1. amorphous InGaZnO₄ (a-InGaZnO₄), O atom (bonded to 3 In and 1 Ga; 3.69 Å from the defect) at interstitial H (charge +1; as a hydroxyl; nearest metals Ga at 2.5 Å, In at 2.6 Å, In at 2.7 Å, In at 2.9 Å and Ga at 2.9 Å): DFT-r2SCAN (remark: such values missed their lab check; a learned potential made the glass; includes a lasting rearrangement of the glass) quadrupole coupling C_Q of ¹⁷O 2.68 MHz, field-gradient asymmetry η 0.84